Computed values

formula, theory, excess volume introduced by the dopant [Å³], residual energy after dopant removal [eV], residual volume change after dopant removal (absolute value) [Å³]
"Ga for Ge in plane 5 (site 3, with 1 Ge and 3 Si as neighbours) at a contact of amorphous Ti0.50(Si,Ge)0.50 on Si0.5Ge0.5, sample 4", r²SCAN, -1.98, 0.0010, 0.90
B_Si defect coordinated to 1 Ti and 4 Si at site 4 in plane 2 of Si/a-Ti0.50Si0.50 junction sample 15, r²SCAN, -12.2, 0.00040, 0.28
"Sb-doped a-Ti0.33Si0.67/Si contact (sample 4, dopant on Si site 13 in the film, coordination 5 Ti + 4 Si)", r²SCAN, 9.04, 0.0011, 0.11
"As-doped a-Ti0.50Si0.50/Si contact (wide-cell sample 2, dopant on Si site 3 in plane 5, with 4 Si neighbors)", r²SCAN, -1.26, 0.00026, 0.30
"P for Ge in the film (site 4, with 2 Ti, 3 Ge and 1 Si as neighbours) at a contact of amorphous Ti0.33(Si,Ge)0.67 on Si0.5Ge0.5, sample 4", r²SCAN, -3.15, 0.0012, 0.21
"a-Ti0.50Si0.50/Si (contact sample 14, dopant: In_Si, plane 3, site 4, NN: 4 Si)", r²SCAN, 3.23, 0.00045, 0.19
"sample 10 of the junction between amorphous Ti0.50(Si,Ge)0.50 and the underlying Si0.5Ge0.5 with one S atom in an interstice of the film (site 3, coordination shell of 3 Ti, 1 Ge and 3 Si)", r²SCAN, 6.19, -0.0020, 0.32
"As for Ge in the film (site 12, with 7 Ti as neighbours) at a contact of amorphous Ti0.50Ge0.50 on Ge, sample 2", r²SCAN, -0.292, 0.00045, 0.17
"substitutional As on Si site 3 (2 Ti, 1 Ge and 3 Si neighbors) in plane 2 of the amorphous Ti0.62(Si,Ge)0.38/Si0.5Ge0.5 interface (sample 4)", r²SCAN, 5.45, 0.00045, 0.14
"substitutional B on Si site 2 (2 Ti, 2 Ge and 2 Si neighbors) in plane 1 of the amorphous Ti0.33(Si,Ge)0.67/Si0.5Ge0.5 interface (sample 4)", r²SCAN, -8.47, 0.00058, 0.13
aluminum substituted for silicon at site 5 (next to 1 Ti and 4 Si) in atomic layer 1 of wide sample 6 of an amorphous Ti0.50Si0.50 contact on silicon, r²SCAN, 7.85, 0.0012, 0.22
"S for Si in plane 1 (site 1, with 2 Ti and 5 Si as neighbours) at a contact of amorphous Ti0.62Si0.38 on Si, sample 2", r²SCAN, -8.53, 0.00065, 0.23